compound; case; theory; remark; initial-state O 1s binding energy relative to the average for oxygen in the defect-free film [eV]; initial-state chemical shift of the O 1s XPS binding energy from the same atom's defect-free value [eV]
amorphous InGaZnO4 of low density (5.53 g/cm³); "O atom (bonded to 1 In, 2 Ga and 1 Zn; 3.96 Å from the defect) at interstitial H (charge -1; as a hydroxyl; nearest metals In at 2.5 Å, Ga at 2.6 Å, In at 2.8 Å, In at 2.8 Å and Zn at 2.9 Å)"; r²SCAN; "not checked against measurements; a learned potential made the glass; it may ionize in a larger cell; metals trap two of the electrons, and in HSE06 such forms are almost never as stable as charge +1; without the cell's charged background, about 0.2 eV higher per unit of positive charge; with the core hole its sign may differ"; 0.22; -0.46